Simulation summary

Q: What does HSE06 give for a vanadium-for-titanium substitution in rutile titanium dioxide (charge -1, spin 1, about D2h symmetry, nucleus: V with 6 O at 2.00 to 2.01 Å, part of the defect and with the most spin) (remark: not checked against measurements)?
A: The C_Q(⁵¹V) is 7.76 MHz and the η_EFG is 0.09.

Q: What does one-shot HSE06 on r2SCAN+rVV10 orbitals and geometries give for a free-standing (0001) film of 4 cation layers cut from hexagonal (P-3m1) La2O3 (indexed on a 3.9 × 3.9 × 6.1 Å cell, 2×2 cell, with 1 NH3 taken up on each face per 53 Å² cell) (remark: not checked against measurements)?
A: The specific surface energy (mean of both faces, relative to the crystal and free NH3 at 0 K) is 0.59 J/m², the relative energy vs. bulk hexagonal P-3m1 phase and free NH3 at 0 K is 244.8 meV per cation and the average adsorption energy E_ads per NH3 molecule, referenced to the clean slab (negative if favourable) is -0.450 eV.

Task: estimate the HSE06 on r2SCAN geometries result for an O atom (of a hydroxyl; neighbours Ga at 1.87 Å (which has 4 O), In at 2.25 Å (6 O); H at 0.971 Å; 0.97 Å from the defect) at interstitial H (charge +1; as a hydroxyl; nearest metals Ga at 2.3 Å, In at 2.8 Å, Ga at 3.0 Å, Zn at 3.1 Å and Ga at 3.2 Å) in amorphous indium gallium zinc oxide with an atomic ratio of In:Ga:Zn = 1:4:1 (remark: such values missed their lab check; a learned potential made the glass; includes a lasting rearrangement of the glass).
Answer: electric quadrupole coupling constant C_Q of the O-17 nucleus 7.89 MHz and quadrupolar asymmetry 0.62

Q: What does RPBE on rescaled r2SCAN geometries give for a suspended (100)-oriented film, 0.63 nm in thickness, of orthorhombic AlCu3 in Pmmn, #59 (with the a axis shorter than b, 3 atomic layers) (remark: not checked against measurements)?
A: The E − E_bulk per atom at 0 K is 0.276 eV per atom and the effective surface energy γ_eff at 0 K (excess energy per nominal area) is 1.10 J/m².

Q: What does transition-state theory on RPBE//r2SCAN+rVV10 give for the reaction O-H* + SiCl4 → O-SiCl3* + HCl (first ligand exchange) on OH-terminated amorphous InGaZnO4 (6.9 OH nm⁻²) (1.16 nm² cell) (remark: r2SCAN+rVV10 missed its lab check on barriers; a higher saddle may lie on the way; one patch of a glass that a learned potential made)?
A: The log10 of the reaction rate per free site (s⁻¹) from the gas phase at 1 Torr and 100 °C is -6.3, the log10 of the reaction rate per free site (s⁻¹) from the gas phase at 1 Torr and 200 °C is -4.8, the log10 of the reaction rate per free site (s⁻¹) from the gas phase at 1 Torr and 300 °C is -3.7 and the log10 of the reaction rate per free site (s⁻¹) from the gas phase at 1 Torr and 400 °C is -3.0.

Task: estimate the r2SCAN+rVV10 result for the etch step (*O)3SiF + HF(g) + HF(g) → (*O)2SiF2 + *OH + HF(g) (HF breaking the Si-O back bond, with a second HF as the proton's relay) on α-SiO2 (quartz) (10-10) with 7.6 vicinal Si–OH per nm² (1.31 nm² cell) (remark: the reference surface relaxed to a lower form).
Answer: slab HOMO energy vs. vacuum before the reaction step -8.17 eV, position of the slab's lowest empty level prior to reaction, with the vacuum level set to zero -1.95 eV and difference in outward supercell dipole between the transition state and the starting surface (TS minus surface) -0.07 e Å

Task: estimate the r2SCAN+rVV10 result for the band of the C-H stretch of CH2 bonded to two C (the highest in wavenumber of 3 such; 2 modes per cell) at the reacting site after the step Ru(EtCp)2 → C14H17Ru* + H* (Ru(EtCp)2 dissociates at a C-H bond of an ethyl's CH3) on Ir(111), with a quarter layer of O in fcc hollows (2×2) (1.0 nm² cell) (remark: not checked against measurements; the product may have lower forms).
Answer: I_IR per cell (E ⊥ surface) 0.0 km/mol

Q: What does r2SCAN+rVV10 give for a periodic (001) heterostructure of alternating SrTiO3 and SrHfO3 perovskite layers (1 and 3 cation planes in turn, stress-free, space group Pc) (remark: not checked against measurements)?
A: The avg. bond distance for Sr is 2.706 angstrom, the shortest bond distance involving strontium is 2.500 angstrom, the effective coordination number of Sr is 8.9, the maximum Sr displacement from the ideal position is 0.21 angstrom, the avg. bond distance for Ti is 1.926 angstrom and the shortest bond distance involving titanium is 1.855 angstrom.

Task: estimate the HSE06 result for polar orthorhombic (Pca21) HfO2 with Mg on 6.25% of the cation sites and Mo on 6.25% of the cation sites (stress-free, one quasi-random Hf28Mg2Mo2O64 cell, single domain, axis 1 the long one and 3 along the polarization as counted from fluorite) (remark: not checked against measurements).
Answer: C11 265 GPa, C22 378 GPa, C33 379 GPa, C23 113 GPa, C13 61 GPa and C12 95 GPa

Q: What does PBEsol on HSE06 geometries give for Ir_Si in zinc blende Si0.5Ge0.5 (an ordered alloy, charge 0, spin 1/2, about C3v symmetry, nucleus: Ge with 4 Si at 2.40 Å, 5.99 Å from the atom with the most spin, mean of 3 alike)?
A: The local spin population from Voronoi analysis is 0.018 electrons.

Task: estimate the RPBE//PBE0-D3(BJ) result for the gas-phase reaction CF2C(OH)CHC(CF3)OH → CF3C(O)CHC(CF2)OH + H (remark: not checked against measurements).
Answer: reaction enthalpy at 298 K 247.8 kJ/mol

Q: What does r2SCAN give for V_O with NH added near the Al2O3/Si(001) interface (0.2 Å into the amorphous Al2O3 from interface 1, the upper (001) face of Si against Al2O3) (remark: one site in one model; one charge is only metastable; the passivant doesn't stay bonded at the defect; its rebonding leaves an atom further out short of a bond; the same calculation in HSE06 missed its lab check)?
A: The defect level (0/-1) above E_V of silicon is 1.30 eV, the defect level (0/-2) above E_V of silicon is 1.19 eV and the defect level (-1/-2) above E_V of silicon is 1.07 eV.

Q: What does r2SCAN+rVV10//rev-vdW-DF2 give for the SiH2N(CH3)2–H bond-breaking step SiH3N(CH3)2* → SiH2N(CH3)2* + H* on Si-terminated NiSi2(111) with 7.8 CO nm⁻² preadsorbed (1.15 nm² cell) (remark: the same calculation in rev-vdW-DF2 missed its lab check on clean surfaces' barriers; the surface itself rearranges; an adsorbed state may be short-lived; the layer has a lower arrangement that the search missed; the layer is metastable)?
A: The barrier height from the adsorbed reactant to the transition state is 0.76 eV.

Task: estimate the r2SCAN result for an O atom (neighbours In at 2.13 Å (which has 5 O), In at 2.16 Å (5 O), In at 2.28 Å (6 O), In at 2.38 Å (5 O); 2.61 Å from the defect) at interstitial H (charge -1; as H on metal; nearest metals In at 1.9 Å, In at 1.9 Å, In at 2.3 Å, In at 3.0 Å and Zn at 3.6 Å) in a-InZnO (In:Zn = 5:1) (remark: such values missed their lab check; a learned potential made the glass; usually not the lowest form at this charge).
Answer: electric quadrupole coupling constant C_Q of the O-17 nucleus 3.11 MHz and quadrupolar asymmetry 0.10

Task: estimate the HSE06 on r2SCAN geometries result for an O atom (bonded to 3 In; 2.81 Å from the defect) at an O vacancy holding two H (charge 0; as two H on metals; the missing O was bonded to 2 In and 1 Ga; nearest metals In at 1.8 Å, Ga at 2.0 Å, In at 2.9 Å, Zn at 3.1 Å and In at 3.3 Å) in amorphous indium gallium zinc oxide with an atomic ratio of In:Ga:Zn = 3:1:1 (remark: such values missed their lab check; a learned potential made the glass; includes a lasting rearrangement of the glass).
Answer: electric quadrupole coupling constant C_Q of the O-17 nucleus 3.46 MHz

Task: estimate the r2SCAN result for S on C's site next to interstitial O in 4H-SiC in P63mc (4H polytype, charge 0, on the C site with 4 Si at 1.89 Å).
Answer: q_Bader(Si) averaged over 2 atoms 3.7 Å from the defect center 2.72 e, Bader charge of one C atom 3.8 Å from the defect center -2.74 e and q_Bader(Si) averaged over 2 atoms 4.3 Å from the defect center 2.76 e

Task: estimate the DD-r2SCAN result for Al on In's site next to Mo on In's site in bixbyite In2O3 in Ia-3 (in its lowest form at each charge) (remark: the supercell may bias an open shell's anisotropy; not checked against measurements).
Answer: minimum dE_f/dε over defect orientations for biaxial tensile strain in the (001) plane, q = +2, E_F at the VBM 87 meV/%, maximum dE_f/dε over defect orientations for biaxial tensile strain in the (001) plane, q = +2, E_F at the VBM 166 meV/%, rate of change of the formation energy with uniaxial-stress tensile strain along [110], q = +2, Fermi energy at the valence band edge, lowest value over orientations 17 meV/% and max ∂E_form/∂ε for [110] uniaxial stress, tension positive, maximum taken over orientations, charge state q = +2, ε_F = VBM 90 meV/%

Task: estimate the RPBE result for In at the Σ9 (111)/(-1-15)[1-10] asymmetric tilt grain boundary in fcc Cu (one solute atom per 1.00 nm²) (remark: only its sign in r2SCAN was checked against measurements).
Answer: Rice-Wang ΔW_sep per solute, most favorable free-surface site on either side of the fracture (< 0 embrittling) -0.51 eV

Q: What does HSE06 on r2SCAN geometries give for a Zn atom (with a share of the trapped electrons; neighbours O at 1.95, 2.00 and 2.24 Å; nearest metal In at 2.56 Å; 4.37 Å from the defect) at interstitial H (charge -1; as a hydroxyl; nearest metals Zn at 2.4 Å, Zn at 2.5 Å, In at 2.7 Å, In at 2.9 Å and In at 3.0 Å) in amorphous indium gallium zinc oxide with an atomic ratio of In:Ga:Zn = 2:1:2 (remark: such values missed their lab check; a learned potential made the glass; it may ionize in a larger cell; metals trap two of the electrons, and in HSE06 such forms are almost never as stable as charge +1; includes a lasting rearrangement of the glass)?
A: The C_Q(⁶⁷Zn) is 21.8 MHz and the quadrupolar asymmetry is 0.14.

Task: estimate the r2SCAN result for tantalum-vacancy-assisted migration of tantalum-site nickel in θ-tantalum nitride (path: the lowest for long-range travel within one plane) (remark: a rival form or path lies close; not checked against measurements).
Answer: volume of migration, defined as +∂E_m/∂p 1.4 Å3, strain derivative of the migration barrier for biaxial strain in the (001) plane (tensile positive) -195 meV/%, lower limit over orientations of the slope of hopping barrier versus tensile strain, uniaxial loading along [100] -111 meV/% and highest change in migration barrier per unit tensile strain over all orientations, uniaxial stress along [100] 14 meV/%

Task: estimate the DD-r2SCAN result for Sn_Y in cubic yttria (on the Y site with 6 O neighbours at a mean 2.28 Å, net spin 1 μB at charge 0 and 0 μB at charge -1) (remark: one charge is never the lowest (negative U)).
Answer: configuration-coordinate difference ΔQ between the q = 0 and q = -1 equilibrium geometries 2.75 amu^½ Å and largest atomic displacement between the 0 and -1 charge states 0.30 angstrom

Task: estimate the LDA result for polar o-ZrO2 with 6.25% of the cations replaced by Ga and 1.56% of the O sites left vacant as compensation ((001) film at -3% biaxial strain, one quasi-random Zr30Ga2O63 cell, uniform polarization reversal through the tetragonal structure) (remark: not checked against measurements).
Answer: ferroelectric switching energy barrier 51.2 meV per formula unit, energy offset of the reversed-polarization state from the starting state, without dopant migration 42.4 meV per formula unit and ferroelectric polarization P_s along c, half of the total reversal 2P_s 53.8 μC/cm2

Q: What does LAK on r2SCAN geometries give for heavily carbon-doped GaSb (F-43m, 1.1×10²¹ dopant atoms/cm³ on 6.25% of the antimony sites) (periodic array of neutral dopants, at the undoped r2SCAN+rVV10 lattice, no spin-orbit coupling) (remark: not checked against measurements)?
A: The conduction band edge shift ΔE_c on doping (lowest split level) is -0.465 eV, the spectral weight of the lowest level of the split conduction band edge is 79 %, the doping-induced energy shift of the second level from the bottom of the split CB edge manifold is 1.408 eV and the fraction of conduction-band-edge spectral weight in the second lowest of the split levels is 11 %.

Q: What does r2SCAN give for osmium diffusion via vacancies in cubic ruthenium monosilicide in Pm-3m, #221 (on Ru's site, paired with a vacancy of Ru, rich limits set by the pure elements or spontaneous vacancies, ignoring other compounds) (remark: this method missed its lab check; sensitive to the numerical settings; diffusion in real samples may be far faster)?
A: The Q with thermal equilibrium vacancies (Ru-rich limit) is 5.69 eV and the Q with thermal equilibrium vacancies (Si-rich limit) is 5.42 eV.